Calculated properties

1. Nb7Ru [Im-3m]: DFT-PBE density 8.94 g/cm³, energy above competing phases -9 meV/atom, cohesive energy 7.07 eV/atom, states at Fermi level 1.03 per eV per atom